Simulation summary

When the initial uptake of tricarbonyl(trimethylenemethane)ruthenium after the inhibitor benzaldehyde (100 Pa; a full layer wherever it stays) on clean Ru(0001) compared with amorphous SiO$_{2}$ with an OH density of 4.1 nm⁻² (precursor partial pressure 10 Pa) is calculated with transition-state theory on r²SCAN+rVV10 (no better than guessing on published processes) (remark: this method missed its lab check on sticking probabilities; first steps on ideal surfaces, not a film's selectivity; one patch of a glass that a learned potential made; the limits are for a further step that takes 1 s or no time; the reference surface relaxed to a lower form; the slab has a lower form; this approach missed its lab check on selectivity; uptake on Ru(0001) may be too high), the lower limit of log10 of the uptake-rate ratio Ru(0001)/SiO$_{2}$ at 250 °C is -7.9, the lower limit of log10 of the uptake-rate ratio Ru(0001)/SiO$_{2}$ at 350 °C is -6.6, the upper limit of the common logarithm of the uptake rate on Ru(0001) divided by that on SiO$_{2}$, 250 °C is -6.4 and the upper limit of the common logarithm of the uptake rate on Ru(0001) divided by that on SiO$_{2}$, 350 °C is -3.3.